First-principles data

r2SCAN+rVV10 gives the reaction O-H* + SiMe2(nOct)(NMe2) → O-SiMe2(nOct)* + HNMe2 (SiMe2(nOct)(NMe2) = (dimethylamino)dimethyl(octyl)silane) on amorphous SiO2 surface bearing 4.1 OH groups per nm² (2.90 nm² surface unit cell) (remark: not checked against measurements; one patch of a glass that a learned potential made; the gaseous product is hardly bound there; the slab has a lower form) a final-state energy with products adsorbed, relative to reactants at infinite separation of -0.67 eV.
r2SCAN+rVV10//rev-vdW-DF2 gives the elementary step *SiHF3 → *SiHF2 + *F on the Ni/Si-terminated (010) facet of NiSi in the cell setting with b < a < c (remark: not checked against measurements) a reaction energy with each species adsorbed separately of -0.69 eV.
r2SCAN+rVV10 gives the reaction MoCl5 → MoCl4* + Cl* at a full inhibitor layer of benzotriazole (bound by benzotriazole → C6H5N3*; 2.0 per nm²) on W(110) (clean surface) (1.48 nm² surface unit cell) (remark: not checked against measurements; the inhibitors move aside, over an unknown barrier) a final-state energy with products adsorbed, relative to reactants at infinite separation of -5.02 eV.
r2SCAN+rVV10//rev-vdW-DF2 predicts that N(CH3)2 transfer from Al(N(CH3)2)3Br* to the Al-terminated Al3Ta(110) surface to give Al(N(CH3)2)2Br* and N(CH3)2* (remark: this method puts whole depositions too far uphill) has a reaction energy with each species adsorbed separately of -1.11 eV.
r2SCAN on r2SCAN+rVV10 geometries predicts that the reaction Si-Si + NH3 → Si-NH2 + H-Si of one molecule with one Si-Si bond in a-SiOₓ (x = 1.5, Si44O66 model) (for cleavage of one 2.42 Å bond chosen for its low TS energy, with attack on Si bound to 2 O and 2 Si, the leaving-group Si joined to 2 O and 2 Si at 102°, 111° and 117° to the cleaved bond) (remark: the same calculation in r2SCAN+rVV10 missed its lab check on reaction energies; the glass is a bond-switching model) has an overall reaction energy from the free gas molecule and guest-free glass to the product (negative if downhill) of -1.02 eV.
r2SCAN+rVV10//rev-vdW-DF2 gives the splitting of surface-bound HCOOH into surface-bound HCOO and one H adatom on Mo(110) with C6H5C2H5 preadsorbed at an areal density of 1.7 nm⁻² (1.75 nm² cell, PhEt: ethylbenzene) (remark: not checked against measurements; the search may have missed a lower arrangement of the layer) a reaction energy with each species adsorbed separately of -1.34 eV.
optB88-vdW//rev-vdW-DF2 predicts that the elementary step cyclo[C(C(C)(CH3))CHCHC(CH2)CHCH]* -> cyclo[C(C(C)(CH2))CHCHC(CH2)CHCH]* + H* on the Ru(0001) surface (remark: not checked against measurements) has a reaction energy with each species adsorbed separately of 0.11 eV.
rev-vdW-DF2//r2SCAN+rVV10 predicts that the reaction O-H* + SnCl4 → O-SnCl3* + HCl on amorphous Al2O3 surface bearing 7.2 OH groups per nm² (1.11 nm² surface unit cell) (remark: not checked against measurements; one patch of a glass that a learned potential made; other bonds change too; the slab has a lower form) has a ΔE_r for non-interacting reactants going to non-interacting products of -0.13 eV.
HSE06-D3(BJ)//r2SCAN+rVV10 with a ωB97M-V cluster correction gives the etch step (*Si)2SiF2 + H(g) → (*Si)SiHF2 + *Si• (H• breaking the Si-Si back bond; once the site has reacted with 1 F2) on Si(111) with one F bonded to every outermost Si atom (surface unit cell of 1.15 nm²) (remark: not checked against measurements; an adsorbed atom starts beneath the surface) a reaction energy from the separated reactants to the product of -1.50 eV.
rev-vdW-DF2 predicts that CH2C(C)CH2* → CH2CC* + CH2* on the N-terminated ε-TaN(10-11) surface (remark: not checked against measurements) has a reaction energy with each species adsorbed separately of -0.78 eV.
PBE0-D3(BJ) on r2SCAN+rVV10 geometries predicts that the reaction Si-C + NH3 → Si-NH2 + H-C of one molecule with one Si-C bond in non-crystalline SiCN hydrogenated to 21 at.% H (cell formula Si46N32C26H28) (at one 1.92 Å bond picked for a low transition state, with the attacked Si bonded to 1 H, 1 N and 2 C, and the leaving C to 1 H and 3 Si at angles of 97°, 112° and 133° to the bond) (remark: the same calculation in r2SCAN+rVV10 missed its lab check on reaction energies; the glass is a bond-switching model; this glass's gap and easiest reactions may be those of defects) has an overall reaction energy from the free gas molecule and guest-free glass to the product (negative if downhill) of -0.60 eV.
RPBE//rev-vdW-DF2 predicts that CCHCHCHCCCH2CO* dissociation into CH2CCCHCHCHC* and CO* on Rh(211) (remark: not checked against measurements) has a reaction energy with each species adsorbed separately of -1.18 eV.
r2SCAN+rVV10//rev-vdW-DF2 predicts that the reaction CH2C(CH2)O* → CH2C(CH)O* + H* on Pt(111) (remark: not checked against measurements) has a reaction energy with each species adsorbed separately of 0.36 eV.
optB88-vdW//r2SCAN+rVV10 predicts that the reaction O-H* + butanal → O-(butanal·H)* on amorphous WO3 slab with a surface OH density of 4.1 per nm², modeling the native oxide on tungsten (1.46 nm² surface unit cell) (remark: not checked against measurements; one patch of a glass that a learned potential made) has a final-state energy with products adsorbed, relative to reactants at infinite separation of -0.77 eV.
r2SCAN+rVV10//rev-vdW-DF2 gives the reaction Mo(N(CH3)2)3(NH3)* → Mo(N(CH3)2)3* + NH3* on Mo/N-terminated β-Mo2N(001) (remark: this method puts whole depositions too far uphill; the program warned about an electronic state) a reaction energy with each species adsorbed separately of -0.99 eV.
r2SCAN+rVV10 predicts that the reaction Mo(PhEt)2 → Mo(PhEt)* + PhEt* (Mo(PhEt)2 = bis(ethylbenzene)molybdenum) at a full inhibitor layer of bis(dimethylamino)dimethylsilane (bound by SiMe2(NMe2)2 → SiC4H12N* + C2H6N*; 1.1 per nm²), less one molecule per cell, on clean TiN (100) facet (1.78 nm² surface unit cell) (remark: not checked against measurements; a structure isn't fully relaxed) has a final-state energy with products adsorbed, relative to reactants at infinite separation of -2.23 eV.